Q: What does GGA-PBE give for GeO₁₂Si₄Zr (C222) (remark: doubtful)?
A: The hole mass (harmonic mean over directions) is 2.477 m_e.

Task: estimate the GGA-PBEsol result for O₄ScTa (I4̄m2) (remark: doubtful).
Answer: hole mass (harmonic mean over directions) 1.752 m_e

Task: estimate the GGA-PBEsol result for ordered LiCl₀.₇₅Br₀.₂₅ (C2/m) (remark: doubtful).
Answer: hole mass (harmonic mean over directions) 1.026 m_e

Task: estimate the LDA result for a sheet of SnGeSe2 (Pmc21) (2 layers).
Answer: hole mass (harmonic mean over directions) 0.237 m_e

Q: What does GGA-PBEsol give for spinel In₂MgO₄?
A: The hole mass (harmonic mean over directions) is 1.433 m_e.

Q: What does TPSS give for ordered Hf₀.₇₅Zr₀.₂₅O₂ (P1)?
A: The hole mass (harmonic mean over directions) is 1.868 m_e.

Task: estimate the WC result for Hf₂O₈TiZr (I4̄).
Answer: hole mass (harmonic mean over directions) 1.565 m_e

Task: estimate the GGA-PBE result for KSbO3 (R-3) (remark: doubtful).
Answer: hole mass (harmonic mean over directions) 4.299 m_e

Task: estimate the GLLB-SC result for a two-dimensional crystal of OSn (Pmn2₁) (2L).
Answer: hole mass (harmonic mean over directions) 3.515 m_e

Task: estimate the PBE+D3(BJ) result for Sn3ZnO4 (Pmm2).
Answer: hole mass (harmonic mean over directions) 0.654 m_e, shear modulus (Hill average) 18.94 GPa and Young's modulus (Hill average) 47.12 GPa

Q: What does rev-vdW-DF2 give for a two-dimensional crystal of MoSSe (Cm) (2L)?
A: The hole mass (harmonic mean over directions) is 1.321 m_e.

Experiment gives InSe (γ, R3m) a hole mass of 0.17 m_e (along c, photoluminescence).
Task: estimate the r²SCAN result for monoclinic InSe.
Answer: hole mass (harmonic mean over directions) 0.317 m_e